DFT results

Task: estimate the rev-vdW-DF2//r2SCAN+rVV10 result for the etch step (*Ge)SiCl3 + *Ge-Cl → *Ge + *Ge + SiCl4(g) (SiCl4 leaving, with a neighbour's Cl; once the site has reacted with 2 Cl2) on Cl-terminated Si0.5Ge0.5(100)-(2×1) with one Cl per dimer atom (at the Si that starts bonded to Cl at 2.07, Cl at 2.07, Cl at 2.08, Cl at 2.68 and Ge at 2.55 Å, whose 2.55 Å bond breaks, 1.22 nm² cell) (remark: r2SCAN+rVV10 missed its lab check on barriers; includes the strain of a crowded layer; one random arrangement of the alloy).
Answer: reaction barrier 0.18 eV and overall reaction barrier, taken as the greatest climb from any state to a later one on the energy profile including desorption 0.32 eV

Task: estimate the r2SCAN meta-GGA result for a Zn atom (with a share of the trapped electrons; neighbours O at 1.95, 1.99 and 2.04 Å; nearest metal Zn at 2.41 Å; 1.83 Å from the defect) at an O vacancy holding one H (charge -1; as H on metal; the missing O was bonded to 4 Zn; nearest metals Zn at 1.6 Å, Zn at 1.8 Å, Zn at 1.8 Å, Zn at 2.5 Å and Zn at 3.4 Å) in amorphous Ga-Zn mixed oxide with a molar Ga-to-Zn ratio of 1:5 (remark: such values missed their lab check; a learned potential made the glass; metals trap two of the electrons, and in HSE06 such forms are almost never as stable as charge +1).
Answer: nuclear quadrupole coupling constant C_Q of ⁶⁷Zn 12.5 MHz and asymmetry parameter η of the electric field gradient tensor 0.03

Q: What does transition-state theory on PBEsol give for one adsorbed Zn atom on an Rh(111) substrate (remark: the same calculation in r2SCAN+rVV10 missed its lab check on barriers)?
A: The Γ_hop per path in the easiest direction at 25 °C is 2.5e+10 s⁻¹ and the Γ_hop per path in the easiest direction at 100 °C is 5.9e+10 s⁻¹.

Task: estimate the r2SCAN on r2SCAN+rVV10 geometries result for a C atom (bonded to 3 H and C) of intact adsorbed EtSH on bare a-Al2O3 surface (surface concentration Γ = 0.90 nm⁻²) (remark: one small patch, and a learned potential made the glass; at best metastable, as a reacted form is lower).
Answer: Q_Bader of C (ground state) 0.00 e, atoms-in-molecules (AIM) charge on C with the core vacancy present and its charge counted -1.14 e and gain in QTAIM electron population of the adsorbate due to the core hole (exaggerates the charge transfer) 0.08

Q: What does r2SCAN meta-GGA give for beta-Ga2O3 (C2/m) containing 1.6×10²¹ selenium atoms per cubic centimeter in place of 4.17% of its gallium atoms (periodic neutral impurity centers of C_1h symmetry, 4 O in the first coordination shell, pristine r2SCAN lattice vectors, non-SOC calculation) (remark: not checked against measurements; another form is close in energy, and other methods may prefer it)?
A: The mean energy of the majority-spin Se p level in the conduction band (above the valence band edge) is 4.79 eV, the bottom of the majority-spin Se p level in the conduction band (above the valence band edge) is 4.36 eV, the top of the majority-spin Se p level in the conduction band (above the valence band edge) is 5.32 eV, the filling of the majority-spin Se p level in the conduction band is 0.0 % and the share on Se of the majority-spin Se p level in the conduction band is 39 %.

Q: What does HSE06 hybrid DFT give for Sr on the Zr site in m-zirconium dioxide (net magnetization 0 μB (q = 0), 1 μB (q = -1), metastable geometry for q = -1) (remark: one charge is never the lowest (negative U))?
A: The mass-weighted lattice relaxation ΔQ between the 0 and -1 charge states is 7.18 amu^½ Å and the maximum displacement of any atom between the q = 0 and q = -1 geometries is 1.37 angstrom.

Q: What does HSE06 on r2SCAN geometries give for an O atom (bonded to 1 In and 3 Ga; 3.35 Å from the defect) at interstitial H (charge -1; as H on metal; nearest metals In at 1.7 Å, In at 2.7 Å, In at 2.9 Å, In at 3.3 Å and In at 3.4 Å) in amorphous In-Ga mixed oxide with a molar In-to-Ga ratio of 2:1 (remark: such values missed their lab check; a learned potential made the glass; usually not the lowest form at this charge; includes a lasting rearrangement of the glass)?
A: The ¹⁷O QCC (C_Q) is 3.20 MHz.

Q: What does RPBE give for a single Au adatom on 3% biaxially tensile-strained Al(111) (remark: the same calculation in r2SCAN+rVV10 missed its lab check on metal adatoms)?
A: The atomic adsorption energy with respect to the isolated atom (negative means binding) is -3.007 eV.